Calculations on tungsten digermanide [#139] (+0.5% uniaxial strain along [110]) with HSE yield a density of states within about 0.2 eV of the Fermi level of 0.105 states/eV per atom, an energy relative to the unstrained cell of 0.452 meV/atom and a uniaxial stress, positive in tension of 2.018 GPa.
Calculations on MgHfRuCu [#216] with BEEF-vdW yield a density of states within about 0.2 eV of the Fermi level of 0.658 states/eV per atom and a mean Fermi velocity of 4.461 10⁵ m/s.